DFT results

rhombohedral Mg1 Sb2 Sn1 [R3m, No. 160], using the MgSnBi2 cell parameters by DFT (r2SCAN) -> mean NN distance 2.851 Å, mean bond length between the Sb site and its 4 nearest neighbours 2.906 Å
cubic Os1 Ta2 W1 [Fm-3m, No. 225] by DFT-PBE -> average DOS within approximately ±0.2 eV of the Fermi level 0.268 states/eV per atom, mean Fermi velocity ⟨vF⟩ 4.594 10⁵ m/s, arithmetic mean of the Voigt and Reuss shear moduli 134.1 GPa, Young's modulus E in the Hill approximation 345.6 GPa, elastic stiffness coefficient c11 488.6 GPa, elastic stiffness coefficient c12 165.2 GPa
orthorhombic As1 Nb3 P3 Ta1 [Pmm2, No. 25] by DFT-PBEsol -> ΔEf -1.00 eV/atom
BaNiP2O7 [P-1] by PBE+U -> volume 13.5 A^3/atom